Computed values

Compound & Symmetry & Functional & Remark & Formation enthalpy [eV/atom] \\
\hline
Sn5SiN8 & Pm, No. 6 & PET-MAD-S 1.6 (machine-learned potential) & - & 0.03 \\
Y3Ni2CuAl3 & P-62m, No. 189 & TM & doubtful: it includes the strain energy of another functional's geometry & -0.50 \\
La2InGe & P4/mmm, No. 123 & r2SCAN+D3(BJ) & - & -0.74 \\
B2 MnRh & - & optPBE-vdW & - & -0.16 \\
Ga4Te2SeS & R3m, No. 160 & rVV10 & - & -0.44 \\
Heusler MnRh2Si & - & SevenNet-0 (machine-learned potential) & - & -0.58 \\
CsKPb2O3 & C2, No. 5 & r²SCAN & - & -1.39 \\
Hf2GaC & R-3m, No. 166 & optB86b-vdW & - & -0.81 \\
V6PtNi & Pm-3, No. 200 & HSE06 & - & -0.32 \\
InGa2N2As & P3m1, No. 156 & r²SCAN & - & -0.19 \\
Mn4InAl & Cmmm, No. 65 & r2SCAN+rVV10 & doubtful: the reference from which the result counts may be unsound & 0.28 \\
Z-phase TaCrN & P4/nmm, No. 129 & OFR2 & - & -0.90 \\